DFT results

TaSi₃C₄ (11-20) surface (space group P3m1), 6.3 Å film
functional: r2SCAN
VBM depth below vacuum: 4.66 eV

Ir₂Pd₃ (001) surface (space group Immm), 20.3 Å film
functional: PBEsol
γ_surf: 2.11 J m-2

orthorhombic PtGe (001) surface, 6.2 Å film
functional: SCAN
work function φ: 4.86 eV

HfZrO4 (space group P-4m2), neutral Zr vacancy, 48-atom cell
functional: mBJ
total spin moment per cell: 4 Bohr magnetons
largest atomic spin magnetic moment: 0.771 Bohr magnetons

CaMgRh₄O₈ (space group F-43m)
functional: PBE
ΔHf: -1.34 eV/atom

VSn₂MoO₈ (space group Imm2)
functional: PBEsol
ΔHf: -1.93 eV/atom

La₂GeBr₂ (space group R-3m), 2D sheet, 1 layer
functional: r2SCAN+D3(BJ)
VBM depth below vacuum: 4.89 eV

Mg₃SSeTe (11-20) surface (space group P3m1), 4.3 Å film
functional: PBE
VBM depth below vacuum: 6.14 eV

t-ZrO₂ (100) surface, 8.9 Å film
functional: PBEsol
calculated band gap Eg: 3.14 eV
expt.: bulk ZrO2 (tetragonal, P42/nmc): band gap = 5.78 eV (direct)

zinc blende ZnTe
functional: Stillinger-Weber (force field)
Γ-point frequency of the computational cell's topmost phonon branch: 279.5 cm⁻¹

YAlO₃ (100) surface (space group Pnma), 5.3 Å film
functional: PBEsol
γ_surf: 1.52 J m-2

Mg₂SO (110) surface (space group P4/mmm), 9.7 Å film
functional: MACE-MPA-0 (machine-learned potential)
γ_surf: -0.16 J m-2

TiVO₄ (space group Cmmm)
functional: WC
total magnetic moment per atom: 0.17 μB/atom

V₂FeCo₅N₂ (space group Fmmm)
functional: PBEsol
ΔHf: -0.23 eV/atom

Al3B2P5 (space group Cm)
functional: HSE06
calculated largest gap near EF: 1.307 eV
calculated energy gap between occupied and unoccupied states: 1.307 eV

ordered Ti₀.₅Zr₀.₅O₂ (100) surface (space group P-42₁m), 4.8 Å film
functional: vdW-DF-cx
remark: doubtful: it includes the strain energy of another functional's geometry
γ_surf: 1.16 J m-2